Calculated properties

r2SCAN predicts that the Ge interstitial near the interface between HfO2/SiO2 and Si0.75Ge0.25(001) strained to Si (2.3 Å into the amorphous SiO2 from interface 4, the lower (001) face of Si0.75Ge0.25 against SiO2, bonded to 3 O at charge +2, bonded to 1 H + 1 O + 1 Si at charge 0, Fermi level at the VBM of Si0.75Ge0.25, against Ge) (remark: one site in one model; not checked against measurements) has a defect formation energy in charge state +2 of 2.83 eV and a defect formation energy in charge state +1 of 2.49 eV.
rev-vdW-DF2 gives SiHI2 adsorbed on Si-terminated Mo3Si(110) precovered with 5.9 O per nm² (1.35 nm² cell) (remark: this method missed its lab check on clean surfaces; the layer rearranges into a higher form than its reference, and a lower one may exist) a formation energy relative to HI(g), SiH4(g) and H2(g) of -3.02 eV.
r²SCAN+rVV10//rev-vdW-DF2 predicts that Al(dmap)Cl adsorbed on Al-terminated NiAl(100) (dmap: 1-dimethylamino-2-propoxide) (remark: the same calculation in rev-vdW-DF2 missed its lab check) has an E_f relative to solid Al and gas-phase CH4, H2O, NH3, HCl and H2 molecules of 0.06 eV.
rev-vdW-DF2 gives surface fragment Al(Me-amd)(CH3) on the Al/Ru-terminated (110) face of RuAl (Me-amd: N,N'-dimethylacetamidinate) (remark: this method missed its lab check) a reaction energy to form it from solid aluminum and gaseous CH4, NH3 and H2 of 1.95 eV.
r2SCAN gives a missing indium atom near the interface of In0.5Ga0.5As coherently grown on InP(001) (0.8 Å into the InP from interface 1, at a site bonded to 2 As + 2 P, Fermi level at the VBM of In0.5Ga0.5As, against tetragonal In) (remark: one site in one model; a broken-symmetry spin state; not checked against measurements) a defect formation energy in charge state -1 of 3.90 eV.
rev-vdW-DF2 predicts that a SiHBr surface species on ScSi(010) with Sc and Si in the topmost layer (axis lengths c < a < b) (remark: this method missed its lab check; some starts fell apart, so it may be short-lived) has a formation energy relative to SiH4(g), HBr(g) and H2(g) of -1.64 eV.
HISS gives the O interstitial near the SiO2/4H-SiC(11-20) interface (located 0.8 Å inside the amorphous SiO2 layer from interface 1, coordinated by 2 Si at charge 0 and by 2 Si at charge -2, Fermi level set to the 4H-SiC VBM, chemical potential from the O2 molecule) (remark: one site in one model; includes a wider rearrangement of the stack; the defect moves or rebonds away from this site; not converged with the cell's size; its depth differs with its charge; not checked against measurements) a defect formation energy in charge state -2 of 3.96 eV.
r2SCAN predicts that an O vacancy near the interface of Al2O3 on Ga-terminated GaAs(001) (4.7 Å into the amorphous Al2O3 from interface 2, the lower cation-terminated (001) face of GaAs against Al2O3, at a site bonded to 4 Al, Fermi level at the VBM of GaAs, against O2 molecules) (remark: one site in one model; includes a wider rearrangement of the stack; not converged with the cell's size; a lower structure may be missing; not checked against measurements) has a defect formation energy in charge state +2 of 4.93 eV.
HISS predicts that Zn replacing Al near the interface of an amorphous Al2O3 layer on amorphous In3GaZn2O8 (0.3 Å into the amorphous Al2O3 from interface 1, at a site bonded to 4 O, Fermi level at the VBM of amorphous In3GaZn2O8, against hcp Zn and fcc Al) (remark: one site in one model; a hybrid's energy for a metal is a doubtful reference; not checked against measurements) has a defect formation energy in charge state +1 of 5.28 eV, a defect formation energy in charge state 0 of 6.15 eV and a defect formation energy in charge state -1 of 7.59 eV.
rev-vdW-DF2 predicts that Ta(CH3)2(NH)Cl* on the N-terminated ε-TaN(10-11) surface (remark: this method missed its lab check; some starts fell apart, so it may be short-lived) has a ΔEf (vs. Ta(s), CH4(g), HCl(g), NH3(g), H2(g)) of -3.54 eV.
RPBE//rev-vdW-DF2 gives cyclo[C(C)CHCHCHCH]* on Rh(100) (remark: the same calculation in rev-vdW-DF2 missed its lab check) a formation energy relative to CH4(g) and H2(g) of 7.31 eV.
rev-vdW-DF2 gives CH3NC(CH2)NCH2 adsorbed on Al/Cu-terminated θ-CuAl2 (101) slab (remark: this method missed its lab check) a formation energy relative to CH4(g), NH3(g) and H2(g) of 3.99 eV.
HSE06 gives O interstitial near the amorphous HfO2/amorphous InGa3Zn2O8 interface (in a-HfO2 0.7 Å from interface 1, bound to 2 O at charge +2, to 2 Hf + 2 Zn at charge -2, Fermi energy at the a-InGa3Zn2O8 valence-band edge, against the isolated O2 molecule) (remark: one site in one model; includes a wider rearrangement of the stack; not checked against measurements) a defect formation energy in charge state -1 of 3.10 eV and a defect formation energy in charge state -2 of 4.64 eV.
HISS predicts that N replacing O near the interface of an amorphous Al2O3 layer on amorphous InGaZnO4 (0.6 Å into the amorphous InGaZnO4 from interface 2, at a site bonded to 1 Al + 1 Ga + 1 In, Fermi level at the VBM of amorphous InGaZnO4, against N2 molecules and O2 molecules) (remark: one site in one model; includes a wider rearrangement of the stack; not converged with the cell's size; an unsure charge correction; not checked against measurements) has a defect formation energy in charge state +3 of -1.14 eV and a defect formation energy in charge state +2 of 0.95 eV.
rev-vdW-DF2 gives Ti(N(CH3)2)3Cp adsorbed on Si-terminated C54-TiSi2(111) precovered with 13.2 H per nm² (periodic surface cell of 1.82 square nanometres) (remark: this method missed its lab check on clean surfaces; the search may have missed a lower arrangement of the layer; may include a further rebuilding of the surface) a formation energy E_f with respect to Ti(N(CH3)2)3Cp(g) of -0.72 eV.
rev-vdW-DF2 gives Ni(CH2CHCH2)Cp adsorbed on Ni/Si-terminated NiSi(111) precovered with 3.5 CH3 per nm² (periodic surface cell of 1.16 square nanometres) (remark: this method missed its lab check on clean surfaces) a formation energy against Ni(CH2CHCH2)Cp(g) of -1.15 eV and a shift in adsorption energy vs. the clean surface (positive if weaker) of 0.78 eV.